PET-MAD-S 1.6 (machine-learned potential) predicts that Zr$_3$TiC$_2$Sn$_2$ (space group #156) has a C$_{44}$ of 86.59 GPa, a Poisson's ratio (Hill) of 0.211, a polycrystalline longitudinal elastic wave velocity v$_l$ of 5.611 km/s, a transverse sound velocity v$_t$ of the polycrystalline aggregate of 3.394 km/s and a Debye temperature from elastic constants of 431.5 K.
PBEsol gives the zinc cadmium oxide ZnCdO$_4$ (space group #14) a Debye temperature from elastic constants of 427.9 K.
HSEsol predicts that intermetallic MnFe$_2$PdPt$_2$ (space group #99) (remark: not the ground state) has a calculated bandgap of 0.0 eV.
PBEsol+DMFT gives intermetallic Co$_5$Ru$_4$ (space group #139) a largest long-lived d-shell local moment in the paramagnetic state of 0.566 μB, a maximum instantaneous local moment of a d shell of 1.610 μB and a quasiparticle mass enhancement of 1.785.
PBEsol+D3(BJ) gives Ga$_4$N$_2$PAs (space group #156) (ordered P3m1 structure with 10% unlike-atom pairs) a density of states within about 0.4 eV of the Fermi energy of 0.071 states/eV per atom.
HSE06 predicts that Mn5Ga2Pb (space group I-4m2) (remark: not the ground state) has a density of states within about 0.4 eV of the Fermi energy of 0.395 states/eV per atom and a largest on-site spin moment of 4.536 μB.
r²SCAN predicts that the magnesium cadmium zinc sulfide MgCdZn$_4$S$_6$ (space group #8) has a calculated smallest valence-to-conduction band gap at the same k-point of 2.685 eV.
optB88-vdW gives SrCu2S2 (space group I4/mmm) an electron effective mass of 0.33 m0.
HSE06 gives Na6CrFeSi2C2O14 (space group Pm) (+1.5% shear strain between [010] and [100]) (remark: not the ground state) a magnetic moment per atom of 0.3 Bohr magnetons per atom.
PBEsol predicts that Cd$_2$Zn$_2$Se$_3$Te (space group #5) (biaxially strained by +0.5% in the (001) plane) has a calculated bandgap of 0.7 eV.
r²SCAN predicts that the titanium cobalt germanide Ti$_2$Co$_3$Ge (space group #194) has a density of states within about 0.4 eV of the Fermi energy of 1.016 states/eV per atom.
TPSS gives C$_{10}$H$_8$Br$_2$F$_2$N$_2$Pd (space group #2) (at 0.5 GPa) a calculated bandgap of 2.2 eV.
PBEsol predicts that CaF2-type FeSi$_2$ has a density of states within about 0.2 eV of the Fermi energy of 0.861 states/eV per atom and a ⟨v$_F$⟩ of 4.213 10⁵ m/s.
r²SCAN gives MgLa4Ag2Zn (space group R-3m) (+1% uniaxial strain along [0001]) an average volume per atom of 28 A^3/atom.
r²SCAN+D3(BJ) predicts that NbMo$_2$S$_4$Se$_2$ (space group #156) has an average volume per atom of 20 A^3/atom.
HSE06 gives SnSi$_3$O$_6$ (space group #146) (keeping the SnGe$_3$O$_6$ lattice) an electron effective mass of 1.44 m0.
r²SCAN gives MgZn$_5$Se$_2$Te$_4$ (space group #156) (under uniaxial strain of +1.5% in the [1-100] direction) a calculated smallest valence-to-conduction band gap at the same k-point of 1.206 eV.
r²SCAN+rVV10 gives AlBNSb (space group #156) (at 4 GPa) a density of states within about 0.4 eV of the Fermi energy of 0.143 states/eV per atom.
PBEsol predicts that the lithium nickel carbide LiNi$_3$C (space group #221) (remark: without LO-TO splitting) has a highest optical phonon frequency at Γ of 654 cm-1.
SevenNet-l3i5 (machine-learned potential) gives intermetallic Ti$_5$MoFe$_6$ (space group #71) an E$_{form}$ of -0.4 eV per atom.
PET-OMat-S (machine-learned potential) predicts that Ta2W3N5 (space group Amm2) (at 2.5 GPa) has an average volume per atom of 11 A^3/atom.
PBEsol gives RbKMoCl$_4$Br$_2$ (space group #5) (under uniaxial strain of +2.4% in the [001] direction) a magnetic moment per atom of 0.2 Bohr magnetons per atom.
SevenNet-0 (machine-learned potential) gives CSi$_7$ (space group #115) a lowest optical phonon frequency at Γ (imaginary shown as negative) of 127.3 cm-1.
SOGGA11 gives CI3F3Ge (space group C2/m) (remark: doubtful) a hole conductivity effective mass (directional harmonic mean) of 2.254 m0.